Calculated properties

| Formula | Space group | Case | Theory | Remark | A_iso(⁶⁹Ga) [MHz] | ⁶⁹Ga anisotropic hyperfine parameter b (A∥ = a + 2b) [MHz] |
|---|---|---|---|---|---|---|
| wurtzite GaN | P63mc | interstitial Ti, charge +3, spin 1/2, about Cs symmetry, nucleus: Ga with 4 N at 1.93 to 2.10 Å, 6.31 Å from the atom with the most spin | PBEsol on HSE06 geometries | rough, as it's sensitive to the k-mesh; the isotropic part lacks core polarization | 6.27 | 0.56 |